1. Sr2HfO4 [P42/ncm], fluorine incorporated on the oxygen sublattice: r2SCAN, against HSE06's band edges donor depth below Ec 0.06 eV, ionisation energy of the defect's deepest level with respect to the closer band edge 0.06 eV
2. wurtzite cadmium telluride [P63mc], lead incorporated on the tellurium sublattice: r2SCAN+rVV10, against HSE06's band edges donor depth below Ec 0.94 eV, acceptor transition level relative to the valence band maximum 1.06 eV, ionisation energy of the defect's deepest level with respect to the closer band edge 0.67 eV
3. Bi2Ti4O11 [C2/m], Zn on Ti's site: r2SCAN, against HSE06's band edges donor depth below Ec 2.57 eV, acceptor transition level relative to the valence band maximum 0.95 eV, ionisation energy of the defect's deepest level with respect to the closer band edge 0.95 eV
4. Ba3SnO4 [Pmn21], cesium incorporated on the barium sublattice: r2SCAN, against HSE06's band edges donor depth below Ec 2.16 eV, acceptor transition level relative to the valence band maximum 0.86 eV, ionisation energy of the defect's deepest level with respect to the closer band edge 0.86 eV
5. TbSb3Te6 [P21/m], interstitial hydrogen atom: r2SCAN+rVV10, against HSE06's band edges (remark: 4f levels left out) donor depth below Ec 0.37 eV, acceptor transition level relative to the valence band maximum 0.32 eV, ionisation energy of the defect's deepest level with respect to the closer band edge 0.32 eV
6. 8H-silicon carbide, boron incorporated on the carbon sublattice: r2SCAN, against HSE06's band edges donor depth below Ec 2.28 eV, ionisation energy of the defect's deepest level with respect to the closer band edge 0.90 eV, EA − EV of the dopant 0.90 eV
7. tetragonal lanthanum vanadate, titanium incorporated on the vanadium sublattice: r2SCAN, against HSE06's band edges donor depth below Ec 3.65 eV, acceptor transition level relative to the valence band maximum 1.17 eV, ionisation energy of the defect's deepest level with respect to the closer band edge 1.17 eV, defect luminescence band maximum 2.38 eV, classical capture barrier 1.38 eV
8. La3Al5O12 [Ia-3d], interstitial sulfur atom: r2SCAN, against HSE06's band edges donor depth below Ec 2.89 eV, acceptor transition level relative to the valence band maximum 3.63 eV, ionisation energy of the defect's deepest level with respect to the closer band edge 2.32 eV